DFT results

crystal & system & theory & remark & result \\
\hline
H_O in an amorphous-ZrO2 stack between TiN(001) electrodes carrying 5.2×10¹⁴ additional O per cm² & 1.9 Å from the outermost atomic plane of the electrode at interface 1, coordinated by 1 Ti and 2 Zr, 8.6×10¹³ cm⁻² & LAK & one site in one model; includes a wider rearrangement of the stack; not checked against measurements & formation energy at the metal gate Fermi level, chemical potentials from H2 and O2 molecules 4.53 eV \\
O vacancy in TiN(111)/m-HfO2(001)/TiN(111) & within the monoclinic HfO2 layer, d = 7.3 Å from the electrode's outermost plane, interface 2, 3 Hf neighbours, 6.3×10¹³ cm^-2 & r2SCAN & one site in one model; not checked against measurements & formation energy with the electron reservoir at the electrode Fermi level and O2 molecules as the atomic reservoir 6.78 eV; E(O in the electrode on an inner N site, that N displaced towards or into the interface) − E(O at this site) 6.71 eV; gettering energy of this site's O at pre-existing N vacancies in the electrode (negative = favorable) 1.94 eV; relocation energy of oxygen from this site to the nearest interface (negative if favorable) 1.09 eV \\
Al_N in the TiN(001)/a-Ta2O5/TiN(001) stack with 5.2 excess O per nm² & 1.5 Å from the electrode's outer plane at interface 1, at a site bonded to 5 Ti, 8.6×10¹³ per cm² & HSE06 & one site in one model; the defect moves or rebonds away from this site; includes a wider rearrangement of the stack; a hybrid's energy for a metal is a doubtful reference; not checked against measurements & formation energy at the electrode's Fermi level (against fcc Al and N2 molecules) 1.32 eV \\